We ran PBE on AgBeP (P4/nmm) and found that its density of states within about 0.4 eV of the Fermi level is 0.067 states/eV per atom.
When neutral Te on the W site (Te(W)) (next to 6 Se) in Ta₂W₂Se₅Te₃ (P3m1, #156) (periodic cell with 36 atoms) is calculated with optB88-vdW, the density of states within about 0.4 eV of the Fermi level is 0.428 states/eV per atom.
We ran r²SCAN on Ge incorporated on the Si sublattice (Ge(Si)) in PtPdSi (I4̄m2, #119) (1 in every 8 substituted) and found that its density of states within about 0.4 eV of the Fermi level is 0.411 states/eV per atom.
When CsCo₂As₂ (I4/mmm, #139) is calculated with PBEsol, the density of states within about 0.4 eV of the Fermi level is 0.545 states/eV per atom.